{"compound": "4H-silicon carbide", "system": "O at an interstitial site neighboring Si-site P, 4H polytype, charge 0, spin 1/2, on the hexagonal site of Si, about Cs symmetry, nucleus: C with 4 Si at 1.88 to 1.90 Å, 3.52 Å from the atom with the most spin, mean of 2 alike", "method": "DFT-HSE06", "remark": "this charge is never the stable one", "isotropic ¹³C hyperfine coupling a [MHz]": 19.6, "axial ¹³C hyperfine coupling b (A∥ = a + 2b) [MHz]": 0.28, "net spin on the atom (in its Voronoi cell) [electrons]": 0.004, "net s spin on the atom (in its PAW sphere) [electrons]": 0.003}